Computed values

- ZrIrGe (Pnma): r2SCAN+rVV10 volume 16.6 A^3/atom